[BEEF-vdW] Cd5S3SeTe in Imm2, (010) surface, 8.5 Å film: electron affinity (EA) = 4.48 eV
[DFT-LDA] MgCdZnSe3(10-10) slab in No. 186, d_slab = 10.8 Å: electron affinity (EA) = 4.38 eV
[r2SCAN meta-GGA] LaYGeSe(11-20) slab in No. 160, d_slab = 4.2 Å: electron affinity (EA) = 2.92 eV
[r2SCAN meta-GGA] In2AsBi in I-42d, (110) surface, 9.2 Å film: electron affinity (EA) = 3.93 eV
[optPBE-vdW] SrBiSe2F, sheet: electron affinity (EA) = 4.59 eV
[HSE06+D3(BJ)] AsP3 in No. 8, two-dimensional crystal, N = 4 layers (remark: doubtful): electron affinity (EA) = 5.01 eV
[DFT-LDA] Ca2PN3 in Cmce, (001) surface, 16.8 Å film: electron affinity (EA) = 1.92 eV
[HSE06 hybrid DFT] ScSeS(001) slab in No. 12, d_slab = 5.0 Å: electron affinity (EA) = 3.64 eV
[HISS] La2Zr2O5Te2(101) slab in No. 139, d_slab = 8.1 Å: electron affinity (EA) = 1.88 eV
[EV93] BiIn2SbTe6 in Pm, sheet, 2 layers (remark: doubtful): electron affinity (EA) = 4.07 eV
[LAK] InSiS3, two-dimensional crystal: electron affinity (EA) = 4.22 eV
[DFT-LDA] ordered Cd0.2Hg0.8S0.2Se0.8(010) slab in No. 44, d_slab = 4.3 Å: electron affinity (EA) = 4.09 eV